DFT results

a free-standing (110) film of 6 cation layers cut from tetragonal (P42/nmc) HfO2, indexed on a 3.6 × 3.6 × 5.2 Å cell, with 2 H2O taken up on each face per 26 Å² cell | r2SCAN on r2SCAN+rVV10 geometries (remark: the same calculation in r2SCAN+rVV10 missed its lab check; it may have no barrier to the lower form; the bare film was held to its symmetry; only metastable) | adsorption energy per H2O relative to the bare film (negative if favorable) -1.853 eV
slab model of the tetragonal Hf0.5Zr0.5O2 (110) surface (P42/nmc, free-standing, 2 cation layers), hkl relative to a 3.6 Å × 3.6 Å × 5.2 Å cell, alternating Hf and Zr cation planes, each surface covered with 2 H2O per 26 Å² cell | HSE06 on r2SCAN+rVV10 geometries (remark: the same calculation in r2SCAN+rVV10 missed its lab check; the bare film was held to its symmetry) | adsorption energy per H2O relative to the bare film (negative if favorable) -2.494 eV